Simulation summary

We ran TPSS on hexagonal Nb6PbGe (P-6m2) (keeping the V6PbGe lattice) and found that its electronic density of states near the Fermi level (within about 0.2 eV) is 0.961 states/eV per atom.
When hexagonal TiRuP (P-62m) (keeping the ScRuP lattice) is calculated with PBE, the electronic density of states near the Fermi level (within about 0.2 eV) is 0.945 states/eV per atom.
When monoclinic PbSi3 (P2/m) is calculated with PBEsol, the electronic density of states near the Fermi level (within about 0.2 eV) is 0.117 states/eV per atom.
When orthorhombic TiNbSi4 (Amm2) is calculated with r2SCAN+rVV10, the electronic density of states near the Fermi level (within about 0.2 eV) is 0.394 states/eV per atom.
We ran PBE on Li4Au2GaPb (R3m) (-3% biaxial strain in the (10-10) plane, other dimensions held) and found that its electronic density of states near the Fermi level (within about 0.2 eV) is 0.274 states/eV per atom, its energy difference ΔE with respect to the unstrained lattice is 13.69 meV atom⁻¹ and its average of the two in-plane principal stresses (tension taken as positive) is -4.390 GPa.
We ran LDA on 1T'-TaTe2 (C2/m) ([100] axis strained uniaxially by +1%) and found that its electronic density of states near the Fermi level (within about 0.2 eV) is 0.356 states/eV per atom.
When alpha′-Ag3In (Pm-3m) is calculated with PBE+D3(BJ) (remark: doubtful), the electronic density of states near the Fermi level (within about 0.2 eV) is 0.300 states/eV per atom.
When tetragonal LuInAl2As4 (P4/mmm) (keeping the ScInAl2As4 lattice) is calculated with r2SCAN, the electronic density of states near the Fermi level (within about 0.2 eV) is 0.271 states/eV per atom.
When WMoN2 (Pmm2) (-3% biaxial strain in the (100) plane, other dimensions held) is calculated with r2SCAN, the electronic density of states near the Fermi level (within about 0.2 eV) is 0.473 states/eV per atom, the energy difference ΔE with respect to the unstrained lattice is 57.55 meV atom⁻¹ and the average of the two in-plane principal stresses (tension taken as positive) is -32.61 GPa.
When rhombohedral HfZrSe4 (R-3m) is calculated with PBEsol, the electronic density of states near the Fermi level (within about 0.2 eV) is 0.355 states/eV per atom.
We ran LDA on rhombohedral In2PSb (R3m) and found that its electronic density of states near the Fermi level (within about 0.2 eV) is 0.061 states/eV per atom.
We ran PBE on trigonal HfTa2C3 (P-3m1) (-3.6% isotropic strain within the (0001) plane) and found that its electronic density of states near the Fermi level (within about 0.2 eV) is 0.283 states/eV per atom, its energy difference ΔE with respect to the unstrained lattice is 61.39 meV atom⁻¹ and its average of the two in-plane principal stresses (tension taken as positive) is -23.77 GPa.
When hexagonal HfNbN2 (P-6m2) (keeping the HfZrN2 lattice) is calculated with r2SCAN, the electronic density of states near the Fermi level (within about 0.2 eV) is 0.471 states/eV per atom.
We ran PBEsol on rhombohedral BaAg2Ga (R-3m) (+1.5% isotropic strain within the (0001) plane) and found that its electronic density of states near the Fermi level (within about 0.2 eV) is 0.579 states/eV per atom, its energy difference ΔE with respect to the unstrained lattice is 4.123 meV atom⁻¹ and its average of the two in-plane principal stresses (tension taken as positive) is 1.630 GPa.
We ran RPBE on orthorhombic Zn2CrGe2 (Imm2) and found that its electronic density of states near the Fermi level (within about 0.2 eV) is 0.353 states/eV per atom, its spin polarization near E_F is 18.47 % and its largest local magnetic moment (spin contribution) is 3.876 Bohr magnetons.
When Ta3Ge5 (Pmmm) is calculated with PBEsol, the electronic density of states near the Fermi level (within about 0.2 eV) is 0.480 states/eV per atom.
We ran PBEsol on tetragonal Cd7Si (P4/mmm) and found that its electronic density of states near the Fermi level (within about 0.2 eV) is 0.350 states/eV per atom.
We ran r2SCAN+rVV10 on AgNiSbCl (R3m) and found that its electronic density of states near the Fermi level (within about 0.2 eV) is 0.552 states/eV per atom and its average Fermi velocity is 3.345 10⁵ m/s.
When rhombohedral LaPt2Si (R-3m) (keeping the LaNi2Si lattice) is calculated with PW91, the electronic density of states near the Fermi level (within about 0.2 eV) is 0.471 states/eV per atom and the average Fermi velocity is 6.339 10⁵ m/s.
When tetragonal BaFe2As2 (I4/mmm) (+3% uniaxial strain along [110]) is calculated with r2SCAN (remark: doubtful), the electronic density of states near the Fermi level (within about 0.2 eV) is 0.581 states/eV per atom.
When Zr2TlC MAX phase (+3% isotropic strain within the (11-20) plane) is calculated with PBE, the electronic density of states near the Fermi level (within about 0.2 eV) is 0.294 states/eV per atom.
We ran rev-vdW-DF2 on Ag3Li3Ga2 (P-6m2) (on the lattice of Ag3Cu3Ga2) and found that its electronic density of states near the Fermi level (within about 0.2 eV) is 0.325 states/eV per atom.
When tetragonal TiNbC2 (P4/mmm) is calculated with PW91, the electronic density of states near the Fermi level (within about 0.2 eV) is 0.326 states/eV per atom and the average Fermi velocity is 6.140 10⁵ m/s.
When AgMg (Pm-3m) is measured, the C11 is 83.8 GPa (beta', single crystal, 300 K) and the C12 is 59.3 GPa (beta', single crystal, 77 K). When B2 AgMg (Pm-3m) is calculated with vdW-DF-C09, the electronic density of states near the Fermi level (within about 0.2 eV) is 0.278 states/eV per atom, the average Fermi velocity is 12.90 10⁵ m/s, the Voigt–Reuss–Hill shear modulus is 37.44 GPa, the E_VRH is 96.55 GPa, the second-order elastic constant C11 is 98.70 GPa and the second-order elastic constant C12 is 65.19 GPa.